Calculated properties

## SrPdZn2Sn [Imm2, no. 44]
DFT (r2SCAN) results
reflectance at 450 nm: 59 %
reflectance at 550 nm: 64 %
reflectance at 633 nm: 61 %
reflectance at 650 nm: 61 %

## Zr7Zn [Fm-3m, no. 225]
DFT (r2SCAN) results
reflectance at 450 nm: 52 %
reflectance at 550 nm: 51 %
reflectance at 633 nm: 65 %
reflectance at 650 nm: 68 %